transition-state theory on rev-vdW-DF2//r2SCAN+rVV10 gives the reaction O-H* + Hf(NEtMe)4 → O-Hf(NEtMe)3* + HNEtMe (Hf(NEtMe)4 = tetrakis(ethylmethylamido)hafnium) at a full inhibitor layer of ethanol (bound by EtOH + OH* → C2H5O* + H2O; 5.9 per nm²) on amorphous HfO2 with 6.7 OH/nm² (in-plane cell area 1.19 nm², pressure of the gas 10 Pa) (remark: not checked against measurements; a lower path may exist; crowded by its periodic images; from a constrained structure, not a true saddle; one patch of a glass that a learned potential made; the final products' energy is unknown; with estimated vibrations) a log10 of the net rate per site in s⁻¹, ignoring competing reactions (150 °C) of -64.5, a log10 of the net rate per site in s⁻¹, ignoring competing reactions (250 °C) of -53.6 and a log10 of the net rate per site in s⁻¹, ignoring competing reactions (350 °C) of -46.1.
transition-state theory on HSE06-D3(BJ)//r2SCAN+rVV10 predicts that the reaction O-H* + Ir(MeCp)(chd) → O-Ir(chd)* + MeCpH (Ir(MeCp)(chd) = (1,3-cyclohexadiene)(methylcyclopentadienyl)iridium) at a full inhibitor layer of (dimethylamino)trimethylsilane (bound by SiMe3(NMe2) + H* → SiC3H9* + C2H7N; 2.8 per nm²) on amorphous SiO2 with 4.1 OH/nm² (in-plane cell area 1.45 nm², pressure of the gas 10 Pa) (remark: not checked against measurements; from a constrained structure, not a true saddle; one patch of a glass that a learned potential made; the final products' energy is unknown; the slab has a lower form; with estimated vibrations) has a log10 of the net rate per site in s⁻¹, ignoring competing reactions (150 °C) of -43.1, a log10 of the net rate per site in s⁻¹, ignoring competing reactions (250 °C) of -35.0 and a log10 of the net rate per site in s⁻¹, ignoring competing reactions (350 °C) of -29.5.